First-principles data

* PbCl2-type CaF$_{2}$, substitutional Na on the Ca site, in the growth environment that most promotes this defect: r2SCAN with HSE06 band edges (remark: further charges may be stable) formation energy ΔE$_{f}$ with the Fermi level at the center of the bandgap -2.09 eV
* ZnGaInO$_{4}$ in #10, H interstitial paired with substitutional Si on the Ga site, ordered alloy: HSE06 (remark: shallow levels aren't counted) energetically favoured charge state throughout the gap 2 e